Computed values

At the r²SCAN level, a neutral radium interstitial in trigonal Mn1 O6 Ra1 Te1 (P312) (27-atom supercell, referenced to the pure elements) shows a formation energy of 0.62 eV.
According to rev-vdW-DF2, a neutral vacant sulfur site (site 2 of 2) in monoclinic Pt3 S2 Se3 Te1 (Cm) (27-atom supercell, referenced to the pure elements) (remark: doubtful: it includes the strain energy of another functional's geometry) has a formation energy of 1.67 eV.
According to GGA-PBEsol, a neutral vacant selenium site in a sheet of Pd5 Se2 Sn1 (32-atom supercell, referenced to the pure elements) (remark: doubtful) has a formation energy of 1.70 eV.
At the r²SCAN level, a neutral titanium antisite on the cobalt site (next to 10 Co and 2 Ti) in tetragonal Co8 Ti1 (I4/mmm) (Ti-rich environment, 27 atoms per supercell) (remark: doubtful) shows a formation energy of -0.07 eV.